{"formula": "amorphous In-Zn oxide (In:Zn = 1:1)", "case": "O atom (bonded to 1 In and 3 Zn; 2.95 Å from the defect) at an O vacancy holding one H (charge +1; as H on metal; the missing O was bonded to 3 In and 1 Zn; nearest metals Zn at 2.0 Å, In at 2.2 Å, In at 2.2 Å, In at 2.7 Å and Zn at 3.3 Å)", "xc": "r2SCAN", "remark": "not checked against measurements; a learned potential made the glass; without the cell's charged background, about 0.2 eV higher per unit of positive charge; with the core hole its sign may differ", "initial-state O 1s core-level binding energy shift relative to the O average in the defect-free film [eV]": -0.13, "O 1s binding energy shift without final-state effects, relative to the same atom in the absence of the defect [eV]": 0.08}
{"formula": "InGaZnO4 with an amorphous structure", "case": "O vacancy (charge +1; the missing O was bonded to 2 In, 1 Ga and 1 Zn; nearest metals Zn at 2.2 Å, In at 2.2 Å, In at 2.4 Å, Ga at 2.8 Å and Zn at 3.2 Å)", "xc": "HSE06 on r2SCAN geometries", "remark": "not checked against measurements; a learned potential made the glass; it may ionize in a larger cell; this form is never the stable one in HSE06", "second-moment width √M_2 of the full In, Ga and H ESR hyperfine envelope [mT]": 365.3, "standard deviation of the full EPR spectrum due to In, Ga and H hyperfine splittings excluding the largest-contributing nucleus [mT]": 39.5, "spin participation ratio (as a fraction of a cell of about 170 atoms)": 0.045}
{"formula": "reaction Rh(CH2CHCH2)(CO)2(g) + 2 H2O(g) → Rh(s) + 2 CO2(g) + 3/2 C2H2(g) + 3 H2(g)", "xc": "r2SCAN+rVV10//rev-vdW-DF2", "remark": "this method missed its lab check, putting depositions too far uphill", "electronic contribution to the reaction energy [eV]": 3.40, "ΔG at 200 °C with each gas at 1 bar [eV]": 0.85, "ΔG at 300 °C with each gas at 1 bar [eV]": 0.45, "ΔG at 400 °C with each gas at 1 bar [eV]": 0.04}
{"formula": "CaGaGe", "sg": "P63/mmc", "case": "r2SCAN structure", "xc": "r2SCAN + SOC + Boltzmann transport with a constant mean free path", "remark": "not checked against measurements", "[ρ(B) − ρ(0)]/ρ(0) (orbital, B ⊥ J, mean of three axes, Bλ = 100 T nm) [%]": 1.9, "[ρ(B) − ρ(0)]/ρ(0) (orbital, B ⊥ J, mean of three axes, Bλ = 1000 T nm) [%]": 42, "orbital magnetoresistance with field parallel to current (average of three axes, B times mean free path = 100 T nm) [%]": 0.37, "orbital magnetoresistance with field parallel to current (average of three axes, B times mean free path = 1000 T nm) [%]": 10}
{"formula": "the gas-phase dissociative electron attachment e⁻ + Ta(NH2)5 → Ta(NH2)4⁻ + NH2", "xc": "B2GP-PLYP-D3(BJ)//ωB97X-D3(BJ)", "remark": "not checked against measurements", "reaction threshold energy from thermochemistry at 0 K [eV]": 3.82}
{"formula": "gas-phase reaction AlCl2(NHEt) → AlHCl2 + HN=CHMe", "xc": "transition-state theory on ωB97M(2)//PBE0-D3(BJ)", "remark": "not checked against measurements; the saddle lies below the separated products", "common logarithm of the unimolecular rate coefficient in the high-pressure limit (s⁻¹), 200 °C": -3.9, "common logarithm of the unimolecular rate coefficient in the high-pressure limit (s⁻¹), 300 °C": -1.0, "common logarithm of the unimolecular rate coefficient in the high-pressure limit (s⁻¹), 400 °C": 1.1}
{"formula": "one Ca atom on suspended single-layer 1H-TaS2 with two vertically aligned S vacancies, one per face", "xc": "r2SCAN+rVV10 on rev-vdW-DF2 geometries", "remark": "not checked against measurements; a trap on the path costs more to leave; noisy, as this method makes the sheet falsely magnetic", "activation energy for penetration of the sheet from the site where it lands [eV]": 3.28}
{"formula": "a free-standing (011) film of 8 cation layers cut from polar orthorhombic (Pca21) ZrO2", "case": "polar axis c, with 3 HF taken up on each face per 38 Å² cell", "xc": "r2SCAN+rVV10", "remark": "not checked against measurements; includes the effect of the field from its faces' net charge", "surface excess energy per unit area relative to the parent crystal and gaseous HF at 0 K, averaged over both sides [J m⁻²]": -0.691, "E_form from bulk monoclinic P21/c and free molecular HF at 0 K [meV per cation]": -169.3}
{"formula": "Cl on O's site in amorphous In-Ga oxide (In:Ga = 3:1)", "case": "at an O site originally bonded to Ga at 1.89 Å, Ga at 1.98 Å, In at 2.15 Å, In at 2.45 Å, Fermi level at the conduction band minimum, against ½Cl2 and ½O2", "xc": "HISS", "remark": "a learned potential made the glass; not checked against measurements; one site in one model; the ion has left its site, so it's more like an interstitial near a neutral vacancy; includes a lasting rearrangement of the glass", "E_f (q = -1) [eV]": 5.25}
{"formula": "Cd-substituted polar orthorhombic Hf0.5Zr0.5O2 with Cd on 9.38% of cation sites and 4.69% of the O sites vacant to compensate it", "case": "zero stress, one Zr15Hf14Cd3O61 special quasirandom structure (SQS)", "xc": "HSE06", "remark": "not checked against measurements; the polar phase is strongly distorted; a more distorted form of the stress-free polar phase is lower", "bulk modulus (Voigt–Reuss–Hill average) [GPa]": 191, "VRH shear modulus [GPa]": 73}
{"formula": "splitting of chemisorbed SiI3 into adsorbed SiI2 and an iodine adatom on Si-terminated WSi2(112) with the tetragonal structure", "xc": "optB88-vdW//rev-vdW-DF2", "remark": "not checked against measurements; a pose with a barely broken bond is lower", "Δ_rE for separately adsorbed species [eV]": -0.48}
{"formula": "gaseous GeH3(SiH3)", "case": "name: (silyl)germane", "xc": "B2GP-PLYP-D3(BJ)//ωB97X-D3(BJ)", "ionisation energy (vertical) [eV]": 10.43}
{"formula": "gaseous ZrF4(AsH3)", "case": "name: (arsine)tetrafluorozirconium", "xc": "ωB97X-D3(BJ)", "zero-point energy [eV]": 0.893}
{"formula": "wurtzite Ga0.75Sc0.25N with In on 2.08% of the cation sites", "case": "stress-free, one quasi-random Ga35Sc12InN48 cell", "xc": "LDA", "remark": "not checked against measurements", "unit-cell dimension a [angstrom]": 3.244, "c-axis length [angstrom]": 5.163}
{"formula": "aqueous cleavage of the Si-O bond of SiH2(SiH3)-OH (a cluster model of silicon) by F⁻", "case": "associative pathway, 3 additional explicit waters, etchant concentration 1 mol/L", "xc": "DLPNO-CCSD(T)/CBS//B3LYP-D4 plus ωB97M-V/SMD solvation", "remark": "this method missed its lab check; rough, as its top isn't a saddle", "maximum Gibbs energy rise from the reactants or any minimum to a later transition state at 25 °C [kJ mol⁻¹]": 85.2, "log10 of the Eyring rate constant per bond (s⁻¹) at 25 °C and 1 M etchant": -2.1}
{"formula": "Si", "case": "Al–Zn complex (Al_Si–Zn_Si), charge 0, spin 1/2, about Cs symmetry, nucleus: Si with 4 Si at 2.36 to 2.37 Å, 3.82 Å from the atom with the most spin, mean of 2 alike", "xc": "HSE06", "remark": "the cell is far too small for this state", "spin density integrated over the atom's Voronoi cell [electrons]": 0.019, "s-orbital spin population in the atom's PAW sphere [electrons]": 0.001, "p-projected spin magnetization within the atom's PAW sphere [electrons]": 0.009, "d-orbital spin population in the atom's PAW sphere [electrons]": 0.001}
{"formula": "α-quartz SiO2", "sg": "P3221", "case": "Al on Si's site next to Ge on Si's site, charge 0, spin 1/2, about C1 symmetry, nucleus: Si with 4 O at 1.59 to 1.62 Å, 3.5 Å from the atom with the most spin", "xc": "r2SCAN on HSE06 geometries", "remark": "HSE06, which gave the structure, may spread the hole too far; the isotropic part lacks core polarization", "isotropic ²⁹Si hyperfine parameter A_iso [MHz]": 4.35, "²⁹Si anisotropic hyperfine parameter b (with A∥ = a + 2b) [MHz]": -0.30}
{"formula": "the reaction MoHCp(CO)3(g) + 3/4 chd(g) → Mo(s) + 3/4 C6H6(g) + CpH(g) + 3/8 CH2CHCCH(g) + 3/2 CO2(g)", "case": "chd: 1,3-cyclohexadiene", "xc": "r2SCAN+rVV10//rev-vdW-DF2", "remark": "this method missed its lab check, putting depositions too far uphill", "electronic contribution to the reaction energy [eV]": 0.11, "ΔG at 200 °C with each gas at 1 bar [eV]": -1.03, "ΔG at 300 °C with each gas at 1 bar [eV]": -1.27, "ΔG at 400 °C with each gas at 1 bar [eV]": -1.51}
{"formula": "monoclinic HfO2", "sg": "P2_1/c, #14", "case": "Mg substitutional on Hf (Mg_Hf), overall spin moment 1 μB when the defect charge is +1, 0 μB when it is 0", "xc": "r2SCAN", "remark": "the same atoms are lower as another defect; such barriers missed their lab check, and real ones can be far lower", "E_b,n (classical, CC diagram, q = +1 before capture) [eV]": 1.94}
{"formula": "P21/c monoclinic phase of Hf0.5Zr0.5O2 with Y dopants on 12.5% of cation sites and W co-dopants on 6.25%", "case": "zero stress, one Hf13Zr13Y4W2O64 special quasirandom structure (SQS)", "xc": "r2SCAN", "remark": "not checked against measurements", "direction-averaged optical permittivity": 4.74}
{"formula": "Ru(0001)-p(2×2)-O (θ = 1/4, hcp sites)", "case": "Cl atom (bonded to Ru of the surface) of reacted SOCl2 (split into OS (on Ru) and 2 × Cl (on Ru)), 0.99 nm⁻² coverage", "xc": "r2SCAN ΔSCF on r2SCAN+rVV10 geometries", "remark": "not checked against measurements; other products may be lower", "Cl 2p3/2 binding energy shift relative to Cl bonded to S in gas-phase SOCl2 (work function of the adsorbate-free surface added) [eV]": -4.24, "initial-state Cl 2p3/2 chemical shift referenced to S-bonded Cl in the free SOCl2 molecule, after adding the surface's pre-adsorption work function [eV]": -1.36, "final-state term of ΔBE(Cl 2p3/2) vs. Cl bonded to S in gas-phase SOCl2, after adding the work function Φ of the adsorbate-free surface [eV]": -2.88}
{"formula": "the gas-phase dissociative ionization e⁻ + Mg(iPr)Cl → MgCl⁺ + iPr + 2 e⁻", "xc": "B2GP-PLYP-D3(BJ)//ωB97X-D3(BJ)", "remark": "not checked against measurements", "reaction threshold energy from thermochemistry at 0 K [eV]": 9.87}
{"formula": "zinc blende Ga0.75Sc0.25N doped with 12.5% Gd on the cation sites", "case": "zero stress, one Ga30Sc12Gd6N48 special quasirandom structure (SQS)", "xc": "PBEsol", "remark": "not checked against measurements", "energy referenced to the wurtzite polymorph [meV per formula unit]": 65.8}
{"formula": "Ge–H bond cleavage in the germanium cluster model GeH(GeH3)2-H by OH⁻ in aqueous solution", "case": "associative pathway, 2 additional explicit waters, etchant concentration 1 mol/L", "xc": "r2SCAN-D4/SMD//B3LYP-D4", "remark": "this method missed its lab check; the change with temperature is unreliable; rough, as its top isn't a saddle; ωB97M-V's barriers for Ge and SiGe are far above those from measured etch rates", "log10 of the Eyring rate constant per bond (s⁻¹) at 80 °C and 1 M etchant": -4.8}
{"formula": "amorphous In-Ga-Zn oxide (In:Ga:Zn = 2:1:1)", "case": "Ga atom (bonded to 4 O; to 5 O without the defect; 3.39 Å from the defect) at interstitial H (charge -1; as H on metal; nearest metals Zn at 1.6 Å, In at 2.1 Å, Ga at 2.7 Å, Zn at 2.8 Å and In at 3.2 Å)", "xc": "r2SCAN", "remark": "not checked against measurements; a learned potential made the glass; usually not the lowest form at this charge; without the cell's charged background, about 0.2 eV higher per unit of positive charge; with the core hole its sign may differ", "initial-state Ga 1s core-level binding energy shift relative to the Ga average in the defect-free film [eV]": 0.24, "Ga 1s binding energy shift without final-state effects, relative to the same atom in the absence of the defect [eV]": -0.08}
{"formula": "Zn(C2H5)2_ads + IrF6_ads → Zn(C2H5)2F_ads + IrF5_ads over Ir(111)", "xc": "r2SCAN+rVV10//rev-vdW-DF2", "remark": "the same calculation in rev-vdW-DF2 missed its lab check; the path may rise further; only an estimate, as no saddle converged; a reactant or product has no intact minimum", "E_a relative to separately adsorbed reactants [eV]": 0.45}
{"formula": "(Zn, O)-codoped Al0.75Sc0.25N in the layered hexagonal structure (buckling fixed at zero, 8.33% cation and 8.33% anion substitution, respectively)", "case": "zero stress, one Al32Sc12Zn4N44O4 special quasirandom structure (SQS)", "xc": "r2SCAN+rVV10", "remark": "not checked against measurements", "unit-cell dimension a [angstrom]": 3.398, "c-axis length [angstrom]": 4.290}
{"formula": "isolated Cd⁰–Sb⁰ atom pair", "case": "for the lowest-energy unrestricted determinant found", "xc": "scalar-relativistic r2SCAN", "⟨S^2⟩ at 0.8 Å separation": 0.76, "⟨S^2⟩ at 0.9 Å separation": 0.75, "⟨S^2⟩ at 1 Å separation": 0.76, "⟨S^2⟩ at 1.1 Å separation": 0.76, "⟨S^2⟩ at 1.2 Å separation": 0.76, "⟨S^2⟩ at 1.3 Å separation": 0.76}
{"formula": "MgAg2Zn", "sg": "Fm-3m, #225", "case": "r2SCAN-relaxed structure", "xc": "PBEsol + Boltzmann transport with a constant mean free path", "remark": "the same calculation in r2SCAN missed its lab check", "apparent carrier conc. n_Hall at 295 K (from magnitude of avg. R_H) [×10²² cm⁻³]": 11.6, "Hall mobility at 295 K divided by the mean free path in nm [cm²/(V s)]": 0.613}
{"formula": "anatase TiO2 with 1 Sr for Ti and 2 F for O in 8 formula units", "case": "lowest arrangement found, stress-free", "xc": "PBEsol", "remark": "the same calculation in r2SCAN+rVV10 missed its lab check; these methods wrongly put other TiO2 phases below rutile", "relative phase energy E − E(rutile) [meV per formula unit]": -127.4}
{"formula": "Σ43 (761)[-111] symmetric tilt grain boundary in fcc Cu", "xc": "r2SCAN", "radius of the largest interstitial hole, to the nearest nucleus [angstrom]": 2.01}
{"formula": "the gas-phase dissociation AlHFCl⁺ → AlFCl + H⁺", "xc": "ωB97M-V//ωB97X-D3(BJ)", "remark": "not checked against measurements", "fragmentation energy at 0 K [eV]": 5.64}